Calculated properties

| Compound | Space group | System | Theory | Remark | Result |
|---|---|---|---|---|---|
| orthorhombic ScSeBr | Pmmn, no. 59 | - | r2SCAN+rVV10 | - | layer thickness between outermost nuclei 5.82 Å; layer spacing in the crystal 7.82 Å; shortest contact between layers 3.87 Å |
| α-PbO2-type ZnF2(010) | - | terminated by 2 F, with Zn beneath | r2SCAN meta-GGA | - | surface energy 0.7 J/m2 |
| 2H-NbS2(0001) | P63/mmc, no. 194 | S-terminated, with Nb beneath | r2SCAN+rVV10 | - | calculated gap at face 0.15 eV |
| CdTe | - | vacancy-vacancy pair (V_{Cd}–V_{Te}) | HSE06 hybrid DFT | - | net spin moment (charge +2) 0 μB; net spin moment (charge 0) 0 μB |
| α-TiNBr | Pmmn, no. 59 | self-trapped hole | r2SCAN+rVV10 | no self-trapped carrier was found | trapping energy 0.00 eV |
| orthorhombic LiHSeO3(010) | P212121, no. 19 | O-terminated, with O and LiH beneath | r2SCAN meta-GGA | - | surface energy 0.3 J/m2 |
| orthorhombic Si2CN4 | Aea2, no. 41 | Cu at the C position | HSE06 hybrid DFT | - | transition level above valence band (0/-1) 2.28 eV; transition level below conduction band (0/-1) 3.51 eV; transition level above valence band (-1/-2) 3.53 eV; transition level below conduction band (-1/-2) 2.26 eV; transition level above valence band (-2/-3) 3.83 eV; transition level below conduction band (-2/-3) 1.96 eV |
| triclinic NbP2S6 | P1, no. 1 | - | r2SCAN+rVV10 | - | formation energy -0.5 eV/atom |
| cubic Al16Rh7Sc6(100) | Fm-3m, no. 225 | terminated by 4 Al, with Sc beneath and, on the other side, terminated by 4 Al, with Sc4Rh3 beneath | r2SCAN meta-GGA | - | mean surface energy 1.82 J/m²; mean tensile surface stress averaged over directions 1.1 N/m |
| Sr2InTaO6 | C2/m | (11-1) surface, ending in Sr2O2 over O, from the bulk band edges | r2SCAN meta-GGA | - | ionization energy 4.6 eV |
| Pb0.867Cu0.133S | Fm-3m, no. 225 | random alloy | r2SCAN+rVV10 | The cell didn't keep the structure that is given, since its atoms moved up to 1.4 Å from their sites, so its values are those of a distorted form | mean sizes of spin moments in atomic spheres (Cu) 0.16 μB |
| triclinic ordered TiGe0.125Si0.875(1-11) | P-1, no. 2 | GeSi3-terminated, with 4 Ti beneath | r2SCAN meta-GGA | - | surface energy 1.5 J/m2 |